DFT results

crystal	space group	case	method	result
Bi<sub>4</sub>Te<sub>3</sub>SSe<sub>2</sub>	Pm	-	optB88-vdW	enthalpy of mixing ΔH<sub>mix</sub> from the P2/m end members Bi<sub>2</sub>Te<sub>2</sub>Se and Bi<sub>2</sub>S<sub>2</sub>Se 22.45 meV per atom
Ge<sub>6</sub>Si<sub>5</sub>C	P3m1	neutral germanium antisite on the silicon site (Ge<sub>Si</sub>) (site 5 of 5), 36-site supercell, all Δμ = 0 relative to the elemental phases	DFT (PBEsol)	formation energy E<sub>f</sub> 0.0 eV